crystal  symmetry  system  functional  remark  result  lab value
SrBaSb₄O₁₂  P2/m, no. 10  -1.5% biaxial strain in the (001) plane  DFT-PBE  -  longest distance from Ba to its first shell of neighbours 2.682 Å; strain normal to the (001) plane 1.393 %  -
L12 Ni₃Pt  -  at 4 GPa  MEAM (force field)  without LO-TO splitting  highest zone-center phonon 289 cm-1  -
Ta₂YLuO₈  P2, no. 3  -  DFT-PBE  -  electron effective mass 2.35 m_e  -
NaRhO2  Fd-3m  -  revPBE  -  lowest optical phonon at the zone centre (negative if imaginary) 166.7 cm⁻¹  -
CdPbGeTe₄  I-4, no. 82  -  PET-MAD-S 1.6 (machine-learned potential)  without LO-TO splitting  highest zone-center phonon 233 cm-1  -
AlGaPAs  P3m1, no. 156  +1% biaxial strain in the (0001) plane, other dimensions held  PET-OMat-S (machine-learned potential)  -  energy relative to the unstrained cell 2.438 meV/atom; mean in-plane stress, positive in tension 1.718 GPa  -
Cd₄S₂SeTe  Cm, no. 8  -  Stillinger-Weber (force field)  -  volume 28 Å³/atom  -
Ga₃Sc₄BN₈  Pm, no. 6  -  DFT (LDA)  doubtful: it includes the strain energy of another functional's geometry  formation energy -1.3 eV/atom  -
In2AlN3  P3m1  -  hybrid DFT (HSE06)  -  computed smallest direct gap 1.141 eV  -
rutile TiO₂  -  at 3 GPa  DFT-PBE  doubtful  electron effective mass 0.86 m_e  TiO2 (anatase, I41/amd) at ambient pressure: electron mass = 1 m_e (single crystal)
Ga2NP  P3m1  -3% biaxial strain in the (0001) plane  DFT (r2SCAN)  -  density of states within about 0.2 eV of the Fermi level 0.083 states/eV per atom  -
Al₄PAs₂Sb  Cm, no. 8  -  DFT (r2SCAN)  doubtful  electron effective mass 0.33 m_e  -
MgZnO2  R-3m  -0.75% uniaxial strain along [0001]  DFT (r2SCAN)  -  static dielectric constant 15  -
HfPbO₂S  P4/mmm, no. 123  -  rev-vdW-DF2  -  electron effective mass 0.18 m_e  -
Mo2CoS4  C2/m  -  DFT-PBEsol  -  density of states within about 0.2 eV of the Fermi level 0.500 states/eV per atom  -
ordered Hf₀.₅Zr₀.₅O₂  Pmmn, no. 59  +6.75% shear strain between [100] and [001]  vdW-DF2  doubtful  hole mass (harmonic mean over directions) 1.583 m_e  -